Simulation summary

We ran DFT-r2SCAN on Ti3RuZn2 (I4/mmm) (I4/mmm atomic arrangement with 56% mixed pairs) and found that its theoretical density is 6.936 g/cm^3, its average nearest-neighbour interatomic distance is 2.673 Å, its unit-cell parameter a is 4.406 Å and its lattice constant c is 18.52 Å.
We ran DFT-PBEsol on CuBi2F8 (C2/m) and found that its theoretical density is 6.907 g/cm^3, its average nearest-neighbour interatomic distance is 2.150 Å, its lattice constant b is 3.598 Å, its lattice constant c is 5.665 Å, its conventional unit cell angle β is 92.02 ° and its mean bond length between the Cu site and its 4 nearest neighbours is 2.045 Å.
We ran HSE06+D3 on Mg2SOCl2 (C2) and found that its theoretical density is 2.446 g/cm^3, its average nearest-neighbour interatomic distance is 2.063 Å, its unit-cell parameter a is 6.347 Å, its lattice constant b is 4.077 Å, its lattice constant c is 8.793 Å and its conventional unit cell angle β is 90.90 °.
When Rb4OsO4 (C2/m) is calculated with DFT-r2SCAN, the theoretical density is 5.104 g/cm^3, the average nearest-neighbour interatomic distance is 2.312 Å, the unit-cell parameter a is 9.744 Å, the lattice constant b is 6.499 Å, the lattice constant c is 6.401 Å and the conventional unit cell angle β is 106.9 °.